3C-SiC(001)-2×1, otherwise covered with H, reaction SiH2Cl* + H* → SiH2* + HCl(g) (elimination from an adsorbed fragment; the group's Cl leaves with the other site's H, and its Si atom bonds to that site) at the two atoms of one dimer (Si-SiH2Cl and Si-H), 1.52 nm² cell by rev-vdW-DF2//r2SCAN+rVV10 (remark: not checked against measurements; a higher saddle may lie on the way; other bonds change too) => ΔE‡ 2.53 eV, reverse barrier height with respect to the products in their adsorbed state 0.25 eV
hydroxylated α-Al<sub>2</sub>O<sub>3</sub>(0001) surface with 15.3 nm⁻² of bridging OH, reaction O-H* + ZnMe2 → O-ZnMe* + CH4 (first ligand exchange), 1.37 nm² cell by HSE06-D3(BJ)//r2SCAN+rVV10 (remark: r2SCAN+rVV10 missed its lab check on barriers) => activation energy from the adsorbed state 0.81 eV, E<sub>TS</sub> relative to the separated reactants 0.01 eV, back-reaction barrier from the surface-bound products 1.62 eV, overall barrier height including desorption, max(E<sub>j</sub> − E<sub>i</sub>) over all states i and later states j 0.81 eV
amorphous Ta2O5 with 4.7 OH per nm², reaction O-H* + O-TiCl3* → (O)2TiCl2* + HCl (later ligand exchange; following O-H* + TiCl4 → O-TiCl3* + HCl; the grafted Ti is bonded to two O and one OH of the surface), 1.27 nm² cell by ωB97M-V//r2SCAN+rVV10 (remark: r2SCAN+rVV10 missed its lab check on barriers; may be largely strain; one patch of a glass that a learned potential made) => ΔE‡ 0.90 eV, reverse barrier height with respect to the products in their adsorbed state 0.56 eV
Si(110), with one H on each top Si atom, etch step (*Si)SiF3 → *SiF + SiF2(g) (SiF2 leaving; once the site has reacted with 2 HF), 1.25 nm² cell by HSE06-D3(BJ)//r2SCAN+rVV10 with a ωB97M-V cluster correction (remark: r2SCAN+rVV10 missed its lab check on barriers; a lower path may exist) => E<sub>act</sub> 1.71 eV
α-cristobalite SiO2(101) with 4.9 single silanols per nm², reaction Ni(CO)4 → Ni(CO)3* + CO (neutral ligand's displacement), 1.63 nm² cell by HSE06-D3(BJ)//r2SCAN+rVV10 (remark: not checked against measurements) => activation energy from the adsorbed state 1.08 eV, transition state energy with respect to the isolated reactants 0.56 eV, reverse barrier height with respect to the products in their adsorbed state 0.06 eV, energetic span δE, max(E<sub>j</sub> − E<sub>i</sub>) with state j after state i, desorption included 1.20 eV
a-Si<sub>2</sub>N<sub>2</sub>O slab carrying 1.7 NH<sub>2</sub>, 3.4 OH and 3.4 NH per nm² of surface, etch step (*N)(*O)2Si(NH2) + HF(g) + H2O(g) → (*O)2SiF(NH2) + *NH + H2O(g) (HF breaking the Si-N back bond, with H2O as the proton's relay), at the Si that starts bonded to O at 1.63, O at 1.64, N at 1.71 and N at 1.72 Å, whose 1.72 Å bond breaks, 1.18 nm² cell by rev-vdW-DF2//r2SCAN+rVV10 (remark: r2SCAN+rVV10 missed its lab check on barriers; a higher saddle may lie on the way; its edge-sharing tetrahedra may be unusually reactive; one patch of a glass that a learned potential made; one site of one small amorphous model; the surface is metastable, as it has a lower form) => activation energy from the adsorbed state 1.34 eV, barrier height relative to the separated reactants -0.30 eV, reverse barrier from an intermediate 0.99 eV
Ge(100)-(2×1)-H with singly H-terminated dimer atoms, reaction Ge-H* + Ti(OiPr)4 → Ge-OiPr* + TiH(OiPr)3 (ligand's swap with surface hydrogen), 1.28 nm² cell by RPBE//r2SCAN+rVV10 (remark: not checked against measurements; crowded by its periodic images) => activation energy from the adsorbed state 1.88 eV, transition state energy with respect to the isolated reactants 2.39 eV, reverse barrier height with respect to the products in their adsorbed state -0.01 eV
(-111) surface of monoclinic HfO<sub>2</sub>, hydroxylated with 2.3 terminal and 2.3 bridging OH per nm², reaction OH* + MeOH → OMe* + H2O (surface group's replacement), 1.31 nm² cell by rev-vdW-DF2//r2SCAN+rVV10 (remark: not checked against measurements; the barrier may be largely the molecule's release from another site) => activation energy from the adsorbed state 0.38 eV, E<sub>TS</sub> relative to the separated reactants -0.94 eV, back-reaction barrier from the surface-bound products 0.08 eV, overall barrier height including desorption, max(E<sub>j</sub> − E<sub>i</sub>) over all states i and later states j 1.30 eV
amorphous Si<sub>3</sub>N<sub>4</sub> with NH<sub>2</sub> and NH surface densities of 4.3 and 4.3 nm⁻², etch step (*N)2(*NH)Si(NH2) + HF(g) + NH3(g) → (*N)(*NH)SiF(NH2) + *NH + NH3(g) (HF breaking the Si-N back bond (to *N), with NH3 as the proton's relay), at the Si that starts bonded to N at 1.71, N at 1.71, N at 1.81 and N at 1.85 Å, whose 1.81 Å bond breaks, 1.16 nm² cell by rev-vdW-DF2//r2SCAN+rVV10 (remark: r2SCAN+rVV10 missed its lab check on barriers; a lower path may exist; a proton is already shared or passed in the adsorbed state; its edge-sharing tetrahedra may be unusually reactive; one patch of a glass that a learned potential made; one site of one small amorphous model; the surface is metastable, as it has a lower form) => activation energy from the adsorbed state 2.08 eV
Si<sub>0.5</sub>Ge<sub>0.5</sub>(100)-(2×1):H (one H per dimer atom), etch step (*GeH)(*Si)2SiH + Cl2(g) → (*Si)2SiHCl + *GeHCl (Cl2 breaking the Si-Ge dimer bond), at the Si that starts bonded to H at 1.49, Si at 2.35, Si at 2.36 and Ge at 2.46 Å, whose 2.46 Å bond breaks, 1.22 nm² cell by HSE06-D3(BJ)//r2SCAN+rVV10 with a ωB97M-V cluster correction (remark: r2SCAN+rVV10 missed its lab check on barriers; a lower path may exist; for an etchant aimed at that atom, though a free one may go elsewhere; one random arrangement of the alloy) => activation energy from the adsorbed state 0.87 eV, barrier height relative to the separated reactants 0.69 eV, overall activation barrier ΔE‡ (largest uphill difference between any state and a subsequent one) 0.87 eV
(100) facet of LiF, ligand transfer F* + HfCl4 → Cl* + HfFCl3, which hands Cl to a top Li atom (originally bonded to 5 F), 1.18 nm² cell by HSE06-D3(BJ)//r2SCAN+rVV10 (remark: r2SCAN+rVV10 missed its lab check on barriers; no saddle was found) => activation energy from the adsorbed state 1.28 eV
LaF3(0001), ligand transfer F* + TaCl5 → Cl* + TaFCl4, which hands Cl to a top La atom (originally bonded to 9 F), 1.33 nm² cell by RPBE//r2SCAN+rVV10 (remark: r2SCAN+rVV10 missed its lab check on barriers; a higher saddle may lie on the way; a lower path may exist; other bonds change too; the saddle may be that of another motion) => activation energy from the adsorbed state 0.19 eV, TS energy relative to separated reactants 0.07 eV, energy barrier of the back reaction from the adsorbed products 0.59 eV, highest overall barrier between any state and a later state, with the desorption step counted 0.27 eV
amorphous-phase LaAlO<sub>3</sub>, reaction Al-O + H2O → Al-OH + H-O of one molecule with one Al-O bond, at one 1.73 Å bond picked as typical, with the attacked Al bonded to 4 O, and the leaving O to 2 Al and 2 La at angles of 84°, 118° and 131° to the bond by r2SCAN on r2SCAN+rVV10 geometries (remark: barely checked against measurements; a learned potential made the glass; other bonds change too; probably about 0.2 eV too low, to judge by coupled cluster on molecules; the search is unsure in glasses with a metal; includes the molecule's move from another atom, where it may react more easily; the attacked bond doesn't fully break) => E<sub>a</sub> (from the molecule's lowest state next to the bond) 1.47 eV
clean Ge(001)-2×1, reaction Ge2H6(g) → Ge2H5* + H* (dissociative adsorption; Ge2H5 goes to the Sn atom and H to the Ge atom) at neighbouring atoms of two dimers in one row (bare Ge and bare Sn), 2.56 nm² cell by RPBE//r2SCAN+rVV10 (remark: r2SCAN+rVV10 missed its lab check on barriers) => activation energy from the adsorbed state 0.58 eV, transition state energy with respect to the isolated reactants 0.79 eV, reverse activation energy 1.22 eV, E<sub>a</sub>,overall (largest energy increase from any state to a later one) 0.79 eV
fluorinated (10-10) facet of wurtzite-phase ZnO carrying 11.9 F per square nanometre, ligand transfer F* + SiI(CH3)3 → I* + SiF(CH3)3, which hands I to a top Zn atom (originally bonded to 4 F and 1 O), 1.34 nm² cell by r2SCAN+rVV10 (remark: this method missed its lab check on barriers; a higher saddle may lie on the way; the surface is metastable, as it has a lower form) => activation energy from the adsorbed state 0.43 eV, TS energy relative to separated reactants -0.41 eV, energy barrier of the back reaction from the adsorbed products 1.50 eV
unmodified (001) face of monoclinic-phase ZrO<sub>2</sub>, etch step CCl4(g) → CCl3 (near the surface, with no covalent bond to it) + Cl (on 2 Zr), where the CCl3 is held as a cation (CCl4 breaking its C-Cl bond), 1.07 nm² cell by rev-vdW-DF2//r2SCAN+rVV10 (remark: not checked against measurements; the saddle may be that of another motion; the surface is metastable, as it has a lower form) => activation energy from the adsorbed state 0.62 eV, TS energy relative to separated reactants 0.14 eV, reverse activation energy 0.08 eV, E<sub>a</sub>,overall (largest rise from any state to a later one) 0.62 eV
amorphous-phase MgSiO<sub>3</sub>, reaction Mg-O + H2 → Mg-H + H-O of one molecule with one Mg-O bond, at one 2.01 Å bond picked for a low transition state, with the attacked Mg bonded to 4 O, and the leaving O to 1 Si and 3 Mg at angles of 88°, 91° and 122° to the bond by r2SCAN on r2SCAN+rVV10 geometries (remark: barely checked against measurements; a learned potential made the glass; other bonds change too; probably about 0.2 eV too low, to judge by coupled cluster on molecules; the search is unsure in glasses with a metal; a higher saddle may lie on the way) => E<sub>a</sub> (from the molecule's lowest state next to the bond) 0.85 eV
bare ZrN(100) surface, etch step CF4(g) → CF3 (on 2 Zr) + F (on 1 Zr) (CF4 breaking its C-F bond), 1.36 nm² cell by rev-vdW-DF2//r2SCAN+rVV10 (remark: not checked against measurements; its electronic state is in doubt) => activation energy from the adsorbed state 0.55 eV, TS energy relative to separated reactants 0.34 eV, reverse activation energy 3.73 eV, E<sub>a</sub>,overall (largest rise from any state to a later one) 0.55 eV
(100) crystal plane of beta-phase ZrF<sub>4</sub>, as a surface, ligand transfer F* + SiBr4 → Br* + SiFBr3, which hands Br to a top Zr atom (originally bonded to 6 F), 1.54 nm² cell by rev-vdW-DF2//r2SCAN+rVV10 (remark: r2SCAN+rVV10 missed its lab check on barriers) => activation energy from the adsorbed state 0.85 eV, TS energy relative to separated reactants 0.50 eV, energy barrier of the back reaction from the adsorbed products 0.88 eV, highest overall barrier between any state and a later state, with the desorption step counted 0.85 eV
fluorinated bixbyite In2O3(111), with 3.4 F per nm², ligand transfer F* + Al(CH3)3 → CH3* + AlF(CH3)2, which hands CH3 to a top In atom (originally bonded to 3 O and 3 F), 1.78 nm² cell by RPBE//r2SCAN+rVV10 (remark: r2SCAN+rVV10 missed its lab check on barriers; a higher saddle may lie on the way; the reagent may bind far more strongly at the surface's O) => activation energy from the adsorbed state 0.82 eV, highest overall barrier between any state and a later state, with the desorption step counted 1.17 eV
otherwise H-covered diamond(001)-2×1, reaction H(g) + Cl* → HCl(g) (abstraction by a radical) at a surface C atom, a neighbouring C bears H, 1.01 nm² cell by rev-vdW-DF2//r2SCAN+rVV10 (remark: r2SCAN+rVV10 missed its lab check on barriers) => activation energy from the adsorbed state 0.07 eV, transition state energy with respect to the isolated reactants -0.02 eV, reverse barrier height with respect to the products in their adsorbed state 0.82 eV, energetic span δE, max(E<sub>j</sub> − E<sub>i</sub>) with state j after state i, desorption included 0.18 eV
(10-10) surface of AlN with one OH bonded to each outermost aluminum atom and one H to each outermost nitrogen atom, etch step *Al + *OH + HF(g) + H2O(g) → *Al-F + H2O(g) + H2O(g) (HF turning OH into H2O, with H2O as the proton's relay), 0.93 nm² cell by rev-vdW-DF2//r2SCAN+rVV10 (remark: not checked against measurements; the surface is metastable, as it has a lower form) => activation energy from the adsorbed state 0.39 eV, barrier height relative to the separated reactants -0.78 eV, energy barrier for the back reaction from the adsorbed product complex 0.53 eV, maximum energy increase from any state to any later state along the reaction path, counting desorption 0.91 eV
bare W(110), reaction NMe2* → NMe* + CH3* (ligand's decomposition on a metal; following HNMe2 → NMe2* + H), 1.13 nm² cell by rev-vdW-DF2//r2SCAN+rVV10 (remark: not checked against measurements) => ΔE‡ 1.31 eV, reverse activation energy 2.70 eV
hydroxylated hexagonal La<sub>2</sub>O<sub>3</sub>(0001) with a surface OH concentration of 10.0 × 10¹⁴ cm⁻², reaction O-AlCl2* + H2O → O-AlCl(OH)* + HCl (co-reactant's ligand exchange; following O-H* + AlCl3 → O-AlCl2* + HCl; the grafted Al is bonded to one O and one OH of the surface), 1.20 nm² cell by RPBE//r2SCAN+rVV10 (remark: r2SCAN+rVV10 missed its lab check on barriers; other bonds change too; the barrier may be largely the molecule's release from another site; the saddle covers only part of the step; the saddle may be that of another motion) => activation energy from the adsorbed state 0.73 eV, transition state energy with respect to the isolated reactants 0.46 eV, energetic span δE, max(E<sub>j</sub> − E<sub>i</sub>) with state j after state i, desorption included 1.21 eV